DFT results

B3LYP-D4/C-PCM gives the third intermediate in the aqueous cleavage of the Si-N bond of Si(OH)3-NH2 (a cluster model of silicon nitride) by OH⁻ (2 further explicit waters, etchant at 1 mol/L, associative path; at this point: adduct) a Si–N distance to the leaving group of 2.075 Å.

HISS gives interstitial H near the interface of amorphous Al2O3 on SnO(001) (0.0 Å into the SnO from interface 1, bonded to 1 O at charge +1, bonded to 1 Sn at charge -1, Fermi level at the VBM of SnO, against H2 molecules) (remark: one site in one model; includes a wider rearrangement of the stack; the H stays a proton, with its electrons on the stack's own atoms; not checked against measurements) a defect formation energy in charge state 0 of 1.16 eV.

LAK on r2SCAN geometries gives an In atom (bonded to 5 O at 2.08 to 2.17 Å) in amorphous indium gallium zinc oxide with an atomic ratio of In:Ga:Zn = 10:1:1 (quenched sample no. 7, free of defects) (remark: such values missed their lab check, which had only other elements; a learned potential made the glass) a ¹¹⁵In nuclear quadrupole coupling constant (C_Q) of 153 MHz.

r2SCAN+rVV10//rev-vdW-DF2 predicts that the dissociation of adsorbed CH$_3$CH(CH$_3$)NH into adsorbed CH$_3$CH(CH$_3$)N and H on the Co/Si-terminated CoSi$_2$(110) surface (remark: the same calculation in rev-vdW-DF2 missed its lab check) has a transition-state energy relative to the adsorbed reactant of 1.17 eV.

r2SCAN+rVV10//rev-vdW-DF2 predicts that MoI* → Mo* + I* on Si-terminated Mo$_3$Si(110) with 11.8 Si/nm² preadsorbed (1.35 nm² of surface per periodic cell) (remark: this method puts whole depositions too far uphill; the surface itself rearranges) has a reaction energy for separately adsorbed reactants and products of 0.28 eV.

optB88-vdW//rev-vdW-DF2 gives the reaction Pt(CH3)2(CO)2* → Pt(CH3)2(CO)* + CO* on Si-terminated PtSi(011) (axes b < a < c) precovered with 5.7 I per nm² (1.58 nm² cell) (remark: the same calculation in rev-vdW-DF2 missed its lab check on clean surfaces' barriers; the barrier may be too high, as the path starts above the reactants' lowest state; no saddle was found on the path; it binds differently on the clean surface) a ΔE$_{max}$ of the proposed path (covered − clean surface, gas-phase reference) of 1.18 eV.

rev-vdW-DF2 gives CH$_3$CHCHC(CH$_3$)O(ads) → CH$_3$CCHC(CH$_3$)O(ads) + H(ads) on Al/Cu-terminated η2-CuAl(001) in the b < c < a axis setting (remark: this method missed its lab check) a transition-state energy relative to the adsorbed reactant of 1.49 eV and an E$_{TS}$ − E(gas-phase reactant) of -1.34 eV.

rev-vdW-DF2 gives outward diffusion of F at the Cu(110) surface (1.8 F atoms/nm², from its most stable site 2.15 to 4.3 Å deep to that on the surface) (remark: not checked against measurements; a whole plane shifted sideways, so it may depend on the slab's size; metastable, as a structure with a displaced host atom lies lower; the saddle leads to a state with a displaced host atom; not the effective barrier, as the route passes a lower minimum that would trap the atom) an E$_{TS}$ − E$_{IS}$ without zero-point energy of 0.03 eV.

HSE06 hybrid DFT predicts that N on O's site near the interface of amorphous SiO2 on amorphous InGaZnO4 (5.5 Å into the amorphous SiO2 from interface 1, at a site bonded to 2 Si) (remark: one site in one model; includes a wider rearrangement of the stack; not converged with the cell's size; an unsure charge correction; this method missed its lab check; includes rebonding) has a vertical charge transition level above the VBM of amorphous InGaZnO$_4$ (charge +3 → +2) of 3.02 eV, a lattice relaxation energy following the vertical +3 → +2 transition of 1.93 eV and a mass-weighted displacement ΔQ between charge states +3 and +2 of 12.6 amu^½ Å.

PBEsol on r2SCAN+rVV10 geometries predicts that an unsupported 6-cation-layer slab model of the rutile (P42/mnm) SnO$_2$ (110) surface (Al-doped on Sn sites in a 2×1 cell, 2 Al and 1 O vacancy per 43 Å² cell, bare, dopants in the outermost cation layer) (remark: not checked against measurements) has a solution energy (taking up corundum and giving off rutile SnO2) of 0.780 eV per Al and a doping-induced change in the vacuum level difference (dopant-side surface minus opposite surface) of 0.05 eV.

r2SCAN on r2SCAN+rVV10 geometries gives reacted hexafluoroacetylacetone (enol) (split into C5HF6O2 (on In) and H (on O)) on fluorinated bixbyite In$_2$O$_3$(111) at a bridging F coverage of 3.4 nm⁻² (0.56 nm⁻² coverage) (remark: other products may be lower) an adsorbate-induced VL shift vs. the surface before adsorption of -0.16 eV.

r2SCAN meta-GGA predicts that AlAs (space group F$\bar{4}$3m) (under uniaxial tension along [211], all other stress components relaxed) has a transverse strain along [01$\bar{1}$] at 1% tensile strain of -0.3 %, a transverse strain along [01$\bar{1}$] at 2.5% tensile strain of -0.7 %, a transverse strain along [01$\bar{1}$] at 5% tensile strain of -1.3 %, a transverse strain along [01$\bar{1}$] at 7.5% tensile strain of -1.9 %, a transverse strain along [01$\bar{1}$] at 10% tensile strain of -2.2 % and a transverse strain along [01$\bar{1}$] at 12.5% tensile strain of -2.6 %.

r2SCAN meta-GGA gives the F dopant at the O site of amorphous In-Zn-O with cation ratio In:Zn = 1:3 (at an O position whose bonds to Zn were 1.96, 1.96, 2.00 and 2.05 Å long before the defect was created) (remark: a learned potential made the glass; not checked against measurements; one site in one model) a Fermi level, counted upwards from the conduction band minimum, at which the ion takes two electrons and parts into a neutral O vacancy and a distant ion (charge +1) of 1.19 eV.

PBE0-D3(BJ) on r2SCAN+rVV10 geometries predicts that the reaction Si-O + HBr → Si-Br + H-O of one molecule with one Si-O bond in SiOₓ glass (x = 1.75, simulated as Si$_{40}$O$_{70}$) (minimum over the sampled bonds of this type) (remark: barely checked against measurements; the glass is a bond-switching model; probably about 0.2 eV too low, to judge by coupled cluster on molecules) has an energy of the activated complex relative to the free gas and the bare glass of 0.28 eV.

r2SCAN meta-GGA predicts that Al on Y's site in cubic Y2O3 (space group Ia-3) (charge 0, C2 symmetry, further mode above the host's phonon bands: the only one, largest on an O with 3 Y as neighbours) has a harm. freq. of 644 cm^-1.

r2SCAN+rVV10 gives tetragonal (P42/nmc) ZrO$_2$:Sc,H with Sc at a cation-site fraction of 3.12% and H at an anion-site fraction of 1.56% (fully relaxed, single Zr$_{31}$ScO$_{63}$H SQS) an effective coordination number of scandium of 6.7, a mean bond length at Sc sites of 2.155 Å, an effective coordination number of zirconium of 6.7, a mean bond length at Zr sites of 2.155 Å, an effective coordination number of oxygen of 3.4 and a mean bond length at O sites of 2.155 Å.

PBEsol ΔSCF on r2SCAN geometries gives H in an interstitial position paired with Mg replacing Al (H$_{\mathrm{i}}$–Mg$_{\mathrm{Al}}$) in rhombohedral LaAlO$_3$ (space group R$\bar{3}$c) (charge 0, atom: O with 1 H at 0.99 Å, 1 Al at 1.90 Å, 1 Mg at 2.10 Å and 4 La at 2.56 to 2.98 Å, 1.0 Å from the defect) (remark: such values missed their lab check) an O 1s core-level shift relative to the perfect crystal of 1.99 eV.

PBEsol on HSE06 geometries predicts that Pd replacing Al (PdAl) in wurtzite AlN (space group P6$_3$mc) (charge -1, spin 1, about Cs symmetry, nucleus: Al with 4 N at 1.85 to 1.91 Å, 3.09 Å from the atom with the most spin, mean of 2 alike) has a ²⁷Al C$_Q$ of -4.37 MHz and a Voronoi spin population of the atom of 0.005 electrons.

r2SCAN+rVV10 predicts that a bilayer of BiTeI (Te-Bi-I from the bottom) on BiTeI (I-Bi-Te from the bottom) in AcB AcB stacking (atomic planes listed from the bottom, A/B/C for anions and a/b/c for cations) (remark: not checked against measurements) has an energy relative to AcB CbA stacking of -16.88 meV per unit cell, a vertical distance between the nearest atomic planes of adjacent layers of 3.145 Å, an interlayer shear mode (SM) frequency for rigid layers of 14.1 cm^-1 and a rigid-layer LBM frequency of 20.1 cm^-1.

r2SCAN+rVV10 predicts that a surface F atom (bonded to Si, and to Al of the adsorbate; level with the adsorbate-free surface's top heavy atom) beside intact adsorbed AlEt3 on Si(100)-(2×1):F with F–Si–Si–F dimers (0.85 nm⁻² coverage) (remark: at best metastable, as a reacted form is lower) has a r(F-Si) of 1.65 Å and a F–Al bond length to the adsorbate of 2.12 Å.

optB86b-vdW on r2SCAN geometries predicts that interstitial Fe in Ta4N3 (space group I4/mmm) (vacancy-ordered rock-salt structure) (remark: not checked against measurements) has a solution energy of Fe relative to bulk Fe of 3.34 eV.

harmonic transition-state theory on r2SCAN+rVV10//rev-vdW-DF2 predicts that the reaction HCOOH* → HCO* + OH* on Ir(111) precovered with 1.9 (EtCp) per nm² (1.61 nm² cell) (remark: the same calculation in rev-vdW-DF2 missed its lab check on clean surfaces' barriers) has a log10 of the rate constant of the forward reaction in s⁻¹ at 200 °C of 9.4, a log10 of the rate constant of the forward reaction in s⁻¹ at 300 °C of 9.5, a log10 of the rate constant of the forward reaction in s⁻¹ at 400 °C of 9.6 and a log10 of the backward rate constant in site⁻¹ s⁻¹ at 300 °C and unit coverages of 8.9.

r2SCAN-D4/SMD//B3LYP-D4 predicts that the aqueous cleavage of the Si-Sb bond of SiH2(OH)-SbH2 (a cluster model of antimony-doped silicon) by HF with H3O⁺ (associative route in 1 M pre-associated etchant with 3 extra explicit solvent waters) (remark: this method missed its lab check) has an activation free energy at 25 °C (largest rise from the reactants or any earlier minimum) of 78.3 kJ mol⁻¹ and a log10 of the Eyring rate constant per bond (s⁻¹) at 25 °C and 1 M preassociated etchant of -0.9.

rev-vdW-DF2 predicts that the band of the Si-Cl stretch of Cl bonded to Si (mixed with the Ru-Si stretch of Si bonded to three Cl and Ru; one mode per cell) at the reacting site after the step SiCl4 → SiCl3* + Cl* on bare Ru(0001) surface (cell covering 1.0 square nanometres) (remark: the product may have lower forms) has an average length of the stretching bonds of 2.072 Å.

harmonic transition-state theory on RPBE//rev-vdW-DF2 gives the elementary step C$_2$H$_4$* → 2CH$_2$* on HfN(100) (Hf/N-terminated) a log10 of the rate constant of the forward reaction in s⁻¹ at 200 °C of -4.9, a log10 of the rate constant of the forward reaction in s⁻¹ at 300 °C of -1.8, a log10 of the rate constant of the forward reaction in s⁻¹ at 400 °C of 0.5, a log10 of the backward rate constant in site⁻¹ s⁻¹ at 300 °C and unit coverages of 5.1 and a log10 of the fraction of gas-phase collisions with the surface that lead to reaction at 300 °C of -13.4.

HSE06-D3(BJ)//r2SCAN+rVV10 predicts that the reaction Zr(CF3COO)3* + F* → Zr vacancy + ZrF(CF3COO)3(g) at a top Zr atom (originally bonded to 6 F; already out on the surface, 6.4 Å from its lattice site) on fluorinated ($\bar{1}$11)-oriented slab of monoclinic ZrO$_2$ with 18.0 × 10¹⁴ fluorine atoms per cm² (on a reconstructed surface, cell area 1.33 nm²) (remark: not checked against measurements; includes a rearrangement of the surface; the surface has many rebuilt forms, and lower ones may exist; the surface is metastable, as it has a lower form) has an E$_{des}$(etch product) of 4.13 eV.

r2SCAN+rVV10 predicts that a wurtzite AlN(0001) capacitor with short-circuited Pd(001) electrodes (8 cation planes thick, fcc Pd strained to fit the film, abrupt single-domain model, at the interface that the polarization points away from) (remark: not checked against measurements) has a 2D density of N(film)···Pd(electrode) close contacts of 13.7 per nm², a min. contact length (film N to electrode Pd) of 2.05 Å, a mean separation of film N and electrode Pd atoms in contact across the interface of 2.17 Å, a 2D density of Al(film)···Pd(electrode) close contacts of 20.6 per nm², a min. contact length (film Al to electrode Pd) of 2.73 Å and a mean separation of film Al and electrode Pd atoms in contact across the interface of 2.93 Å.

HSE06 on r2SCAN geometries predicts that the recoil ejection of F from the surface of aminated monoclinic HfO2(001), with 3.8 bridging NH2 and 3.8 bridging OH per nm², then modified (added HF: 5.7 per nm²) (F knocked outward at 0° to the surface normal, starting 2.32 Å below the highest atom, 1 F-Hf bond to the substrate, 1.06 nm² supercell at 0 K) (remark: not checked against measurements) has a single-point removal energy of neutral F with no geometry optimization of 7.14 eV.

r2SCAN meta-GGA gives the O$_2$ interstitial in amorphous Ga-Zn oxide with a cation ratio of Ga:Zn = 2:1 (charge -1, as a superoxide ion, with O bonded to Ga at 2.14 Å, and O bonded to Zn at 2.07 Å) (remark: a learned potential made the glass) an O–O bond distance of 1.324 Å, a maximum harmonic wavenumber ν̃_max of the defect atoms, host held fixed of 1175 cm^-1 and a ⟨q$_{Bader}$⟩ of those O atoms of -0.39 e.

PBE0-D3(BJ) on r2SCAN+rVV10 geometries gives the reaction Si-O + HBr → Si-Br + H-O of one molecule with one Si-O bond in amorphous SiOCN network in which 11% of the atoms are hydrogen (simulation cell Si$_{40}$O$_{40}$N$_{18}$C$_{10}$H$_{14}$) (one representative site, d(Si–O) = 1.64 Å, ∠Si–O–Si = 120°, attacked Si bound to 2 O + 2 C, leaving O to 2 Si) (remark: the glass is a bond-switching model; a higher saddle may lie on the way) a computed band gap E$_g$ at Γ for the transition structure of 5.85 eV.

r2SCAN on HSE06 geometries gives Si replacing Al paired with Hf replacing Al (SiAl–HfAl) in α-Al$_2$O$_3$ (charge +1, spin 1/2, about C3 symmetry, nucleus: O with 1 Si at 1.68 Å and 3 Al at 1.91 to 2.10 Å, 1.68 Å from the atom with the most spin, mean of 3 alike) (remark: this charge is never the stable one; in a test radical the isotropic part was over 25% off the all-electron value) a ¹⁷O hyperfine coupling (A$_{xx}$ + A$_{yy}$ + A$_{zz}$)/3 of -28.2 MHz and a ¹⁷O dipolar hyperfine coupling T (A∥ = a$_{iso}$ + 2T) of -4.34 MHz.

r2SCAN+rVV10 gives SiH(NMe2)3 adsorbed on bare GaN(10-10) (1.01 intact molecules per nm²) (remark: at best metastable, as a reacted form is lower in r2SCAN+rVV10) a shortest N_ads–Ga_surf bond distance of 2.19 Å, a largest Si-N bond length change upon adsorption of 0.083 Å, a largest C-N bond length change upon adsorption of 0.048 Å and a largest Si-H bond length change upon adsorption of -0.030 Å.